Calculated properties

bare GaAs(110), etch step CH3F(g) → CH3 (on 1 As) + F (on 1 Ga) (CH3F breaking its C-F bond), 1.35 nm² cell
functional: r2SCAN+rVV10
fluorine–carbon separation in the transition state for the bond that breaks: 1.79 Å
TS imaginary frequency (lower bound): 490 cm^-1